First-principles data

Formula; System; Theory; Remark; Binding energy of the W 4f7/2 photoemission line (zero at the Fermi level, calibrated using one measured line) [eV]; W 4f7/2 CLS relative to the substrate component [eV]; W 4f7/2 CLS in the initial-state approximation, relative to the substrate peak [eV]; Final-state relaxation term in BE(W 4f7/2) − BE(substrate W 4f7/2) [eV]
bare W(110) surface; "surface W atom (bonded to 10 W, and to 2 Si of the adsorbate; level with the adsorbate-free surface's top heavy atom) beside reacted Si2Cl6 (split into ClSi (on W), Cl2Si (on W) and 3 × Cl (on W)), at a coverage of 0.88/nm²"; r2SCAN ΔSCF on r2SCAN+rVV10 geometries; "its lab check passed, but had no case like this; other products may be lower"; 30.95; -0.44; -0.44; 0.00